First-principles data

compound, symmetry, system, functional, energy of substitution [eV]
monoclinic GeO4Sr2, P2_1/c, "gallium substitutional on germanium, substitution level 1/4", HSE06 hybrid DFT, 2.20
Ti3Sn, Pm-3m, "Bi substituting for Ti, 1 in 24", PET-OMat-S (machine-learned potential), 0.99